Calculated properties

amorphous Ca0.8B0.2O1.1 on GaN by r2SCAN with hybrid band edges (remark: a learned potential made the glass) -> hole barrier 0.832 eV
amorphous Be$_{0.9}$Zr$_{0.1}$O$_{1.1}$ deposited on GaN by r2SCAN with hybrid band edges (remark: a learned potential made the glass) -> hole barrier 1.781 eV
interface between crystalline Zr$_3$HfN$_4$ and amorphous Al$_2$O$_3$, with 7 interfacial O atoms per nm² by r2SCAN with HSE06 band edges (remark: a learned potential made the glass; doubtful) -> hole barrier 3.58 eV
I-42d ZnSnAs2(101) on I-42d CuInSe2(101), fit 2 by r2SCAN+rVV10 with HSE06 band edges (remark: this method missed its lab check) -> valence offset (film less substrate) 0.45 eV, conduction offset (film less substrate) 0.35 eV
Bi$_2$SiO$_5$(110) (Cmc2$_1$)/Cu$_3$NbS$_4$(110) (P$\bar{4}$3m) by r2SCAN+rVV10 with HSE06 band edges -> valence offset (film less substrate) -1.08 eV
monolayer WSe2 on TaSe2 by r2SCAN+rVV10 with HSE06 band edges (remark: this method failed a lab check: a barrier's change between two contacts, against spectra) -> electron barrier 1.814 eV, hole barrier -0.064 eV
CaF$_2$(111) (Fm$\bar{3}$m) on a Co(0001) (P6$_3$/mmc) substrate by r2SCAN+rVV10 (remark: this method missed its lab check) -> electronic permittivity of the film along the normal 2.21
Cu$_3$Al(001) (Pmmn) on a Ca$_3$BN$_3$(110) (P4/mmm) substrate by r2SCAN+rVV10 (remark: this method failed a lab check: work of separation) -> work of separation 1.52 J/m²
Pd/4H-SiC(000$\bar{1}$) stack by r²SCAN -> interface energy -0.43 J/m²
W(110) bonded to TiSi-terminated Ti$_5$Si$_3$(0001) by r2SCAN+rVV10 -> work of separation 4.73 J/m², work of adhesion (at most twice the metal's surface energy) 4.73 J/m², contact angle 78 degrees, spacing 1.94 Å
amorphous SiO2/largely crystalline HfO2 with an oxide layer of 50% In and 50% Mo by r²SCAN (remark: a learned potential made the glass) -> threshold shift -0.236 V, added thickness 3.473 Å, energy per cation from its crystalline oxide 0.106 eV
WS2 on SbI3 by r2SCAN+rVV10 with HSE06 band edges -> electron barrier from the lower sheet into the upper 0.231 eV
BiInO$_3$/BaTiO$_3$ heterostructure on BaTiO$_3$(001) by a dielectric-dependent hybrid + SOC (remark: this method failed a lab check: barrier for electrons) -> electron barrier from the first layer into the second -1.049 eV
Pm-3m CoAl(110) on Pm-3m Ca3PN(110) by r2SCAN+rVV10 (remark: this method failed a lab check: work of separation) -> work of separation 1.20 J/m²
K(110) bonded to Ni$_2$Si(100) by r2SCAN+rVV10 -> work of separation 1.21 J/m², work of adhesion (at most twice the metal's surface energy) 0.26 J/m², contact angle 0 degrees, spacing 2.05 Å
GaP/AlP0.9375Sb0.0625 on GaP(001) by HSE06 + SOC -> electron barrier from the first layer into the second -0.640 eV, hole barrier from the first layer into the second 0.164 eV, calculated first layer's gap 2.218 eV, calculated second layer's gap 1.742 eV
Bi$_2$Se$_3$ monolayer on a VN(100) electrode by r2SCAN+rVV10 with HSE06 band edges (remark: this method failed a lab check: a barrier's change between two contacts, against spectra) -> hole barrier 1.794 eV
P42/mnm SnO2(100) on F-43m CdTe(110) by r2SCAN+rVV10 -> work of separation 0.73 J/m², shortest distance across 2.23 Å, interface dipole 1.16 eV
Fm-3m YP(100) on Pn-3m SiC2N4(100) by r2SCAN+rVV10 -> shortest distance across 2.17 Å
LaS(100) (Fm$\bar{3}$m) on a CdSnP$_2$(100) (I$\bar{4}$2d) substrate by r2SCAN+rVV10 (remark: this method failed a lab check: work of separation) -> work of separation 1.24 J/m²
Ce(111) bonded to Pb-terminated PbTiO$_3$(100) by r2SCAN+rVV10 with HSE06 band edges -> electron barrier 0.70 eV
P-4m2 HgCdTe2(100) [zincblende (110)] on Fdd2 Ag2O3(110) by r2SCAN+rVV10 -> work of separation 2.58 J/m², shortest distance across 1.86 Å, interface dipole -1.62 eV
NdZn(100) (Pm$\bar{3}$m) on a Ge(100) (Fd$\bar{3}$m) substrate by r2SCAN+rVV10 (remark: this method failed a lab check: work of separation) -> work of separation 2.41 J/m²
Co$_2$FeAl(110) (Fm$\bar{3}$m)/SiB$_3$(110) (Imma) by r2SCAN+rVV10 with HSE06 band edges (remark: this method failed a lab check: a barrier's change between two metals on one substrate) -> electron barrier 0.91 eV, hole barrier 1.28 eV